Calculated properties

When surface decomposition of CH3CHC* to CH2CHC* + H* on the Si termination of NiSi2(111) is calculated with RPBE//rev-vdW-DF2, the activation energy (Ea) relative to the adsorbed reactant state is 1.06 eV. When a vacancy of Ga in β-Ga2O3 in C2/m (charge +2, spin 3/2, on the Ga site with 4 O at a mean 1.84 Å, about C1 symmetry, nucleus: Ga with 6 O at 1.85 to 2.22 Å, part of the defect, 3.5 Å from the atom with the most spin) is calculated with HSE06 hybrid DFT (remark: a lower, rearranged state exists; the state is in doubt; the ground state is unsure; the isotropic part lacks core polarization), the ⁶⁹Ga isotropic hyperfine coupling is -39.6 MHz and the Ga-69 dipolar hyperfine constant A_dip (A∥ = A_iso + 2A_dip) is -0.88 MHz.